formula	case	method	remark	length of the Cl-Ge bond to the substrate [Å]	z coordinate relative to the highest non-hydrogen atom of the slab without adsorbate [Å]
Ge(100)-2×1 surface saturated with H–Ge–Ge–OH dimers, all oriented the same way within a row	Cl atom (bonded to Ge of the surface) of reacted BCl3 (split into BCl2HO (with OH from the slab, with no bond to the surface) and Cl (on Ge)), adsorbate coverage of 0.78 per nm²	r2SCAN+rVV10	other products may be lower	2.20	0.4